crystal  theory  energy barrier for the surface reaction from the adsorbed initial state [eV]
Mo(C2H5)* → Mo* + C2H5* on the Mo(110) surface  RPBE//rev-vdW-DF2  0.23